Computed values

When ordered GeTe0.5Se0.5 (#166) is calculated with r²SCAN+rVV10, the formation energy per atom is -0.08 eV per atom.
We ran HSEsol on Bi7Cl40K16Lu (#8) and found that its calculated E_gap with SO coupling is 3.63 eV, its calculated density is 3.56 g/cm³ and its formation energy with respect to competing phases is 0 meV/atom.
We ran r2SCAN meta-GGA on spinel Cu2GeO4 (remark: the crystal is unstable) and found that its decomposition energy per O2 released is 2.79 eV per molecule.
When Hg2Na2Se3 (#15) is calculated with r2SCAN meta-GGA, the shear modulus G is 10 GPa and the E is 28 GPa.
When Ga3Sb3Ti10 (#189) is calculated with r²SCAN+rVV10, the B0 is 126 GPa.
We ran HSE06 hybrid DFT on Rh4Ge5 (P-4c2) and found that its calculated Eg is 0.00 eV.
When Ta2V3C4 (C2/m) is calculated with DFT-LDA, the formation energy per atom is -0.60 eV per atom.
We ran r2SCAN meta-GGA on a Heusler GeLiNi2(331) slab (#225) (non-spin-polarized) and found that its WF is 3.78 eV.
When a molybdenum digermanide(0001) slab (#180) is calculated with the study of adsorption in HSE06 (starting from r²SCAN's structures), the E_ads of CO (HSE06) is -2.037 eV.
We ran r2SCAN meta-GGA on the (0001) surface of GdBiO3 (R-3) and found that its surface energy per unit area is 0.24 J/m2.
We ran r2SCAN meta-GGA on Al4Gd (#74) and found that its largest local moment is 7.16 Bohr magnetons, its saturation magnetisation μ_0M_s is 0.00 T, its magnitude of the spin polarization at the Fermi level is 0.00 % and its energy of the lowest non-ferromagnetic order relative to the ferromagnetic state is -34 meV per magnetic atom.
When a neutral Zn vacancy in β-ZnP2 (P21/c) (Zn-rich) is calculated with r2SCAN meta-GGA, the formation energy is 2.56 eV.
When the Cd interstitial in N5Zr4 (#12) is calculated with r2SCAN meta-GGA (remark: with one Zr atom pushed out of its site), the volume change on inserting one Cd atom is 4.5 Å3.
When the (100) surface of MgNiGeO4 (Pnma) is calculated with r²SCAN+U, the valence band maximum below the vacuum level is 4.87 eV.
We ran r2SCAN meta-GGA on ordered Mg0.25Cd0.75O (#215) and found that its formation energy per atom is -1.58 eV per atom.
We ran r2SCAN meta-GGA on HfMn6Sn6 (#191) and found that its calculated density is 8.34 g/cm³, its formation energy with respect to competing phases is 13 meV/atom, its atomisation energy per atom is 3.58 eV per atom and its N(EF) is 0.77 per eV per atom.